Simulation summary

According to PBEsol, the (10-10) surface of Sr2CdO3 (P-3m1) (6.1 Å film) (remark: doubtful: the cells may differ in a second way, such as a distortion that only some of them made, so their differences needn't come from the stated change) has a conduction band minimum below the vacuum level of 2.9 eV. At the HSEsol level, a CdInSSb(11-20) slab (R3m) (8.8 Å film) shows a conduction band minimum below the vacuum level of 3.8 eV. According to optPBE-vdW, a Ba4I5Sb(010) slab (C2/m) (10.1 Å film) has a conduction band minimum below the vacuum level of 2.7 eV. At the LDA level, the (11-20) surface of ScInSe2 (R3m) (9.6 Å film) shows a conduction band minimum below the vacuum level of 4.1 eV. According to HSE06, the (100) surface of NbAsO5 (P4/n) (16.5 Å film) has a conduction band minimum below the vacuum level of 4.8 eV. According to r2SCAN, a Cl6ReTl2(111) slab (Fm-3m) (5.6 Å film) (remark: not the ground state) has a conduction band minimum below the vacuum level of 4.5 eV. According to PBEsol, an AgSScSe2Sr(110) slab (Cmcm) (7.7 Å film) has a conduction band minimum below the vacuum level of 3.3 eV. At the HISS level, a 2D form of Te2W (P-6m2) (2 layers) shows a conduction band minimum below the vacuum level of 3.6 eV. At the AM05 level, a HgMg2Te4Zn(11-20) slab (P3m1) (11.2 Å film) shows a conduction band minimum below the vacuum level of 3.5 eV. At the MS1 level, an Ag2As2CaSr(11-20) slab (P-3m1) (11.1 Å film) shows a conduction band minimum below the vacuum level of 3.6 eV. According to HSE06, a Mg3Se2Te(010) slab (Cc) (19.4 Å film) has a conduction band minimum below the vacuum level of 3.3 eV. At the HSE06 level, a Ge5S2Se2Te(11-20) slab (R3m) (3.9 Å film) shows a conduction band minimum below the vacuum level of 3.7 eV. At the TASK level, an Al4GaPSb4(100) slab (Imm2) (8.5 Å film) shows a conduction band minimum below the vacuum level of 3.7 eV. According to r2SCAN, a CuRb2Se4Ta(010) slab (Fddd) (6.9 Å film) has a conduction band minimum below the vacuum level of 2.3 eV. At the HISS level, the (001) surface of Ba3GeO (Pnma) (3.7 Å film) shows a conduction band minimum below the vacuum level of 2.0 eV. At the MS0 level, a BGaP2(11-20) slab (P3m1) (3.5 Å film) shows a conduction band minimum below the vacuum level of 4.0 eV. At the PBEsol level, the (100) surface of Cd2Zn3S4Se (I-4m2) (7.9 Å film) shows a conduction band minimum below the vacuum level of 4.0 eV. According to rSCAN, the (311) surface of Mg2Si (Fm-3m) (11.4 Å film) has a conduction band minimum below the vacuum level of 3.6 eV. At the HSE06 level, a MgSe2Zn(100) slab (Pmn21) (6.1 Å film) shows a conduction band minimum below the vacuum level of 3.2 eV. At the LDA level, a C2Mg(100) slab (P42/mnm) (15.7 Å film) shows a conduction band minimum below the vacuum level of 4.4 eV. At the HSEsol level, a Ca2Pb(100) slab (Pnma) (7.4 Å film) shows a conduction band minimum below the vacuum level of 2.6 eV. At the PBEsol level, a 2D form of HfSSe3Sn shows a conduction band minimum below the vacuum level of 5.4 eV. According to r2SCAN, a 2D form of CrCu2S4 has a conduction band minimum below the vacuum level of 5.1 eV. According to optB88-vdW, a Cd3Se2Te3Zn2(100) slab (Imm2) (8.7 Å film) has a conduction band minimum below the vacuum level of 4.0 eV.